First-principles data

1. orthorhombic Nb₈Sn [Fmmm]: optB86b-vdW theoretical band gap 0.00 eV